Calculated properties

BaPdAgGa [R3m]; HISS+SOC; V/N: 25.4 A^3/atom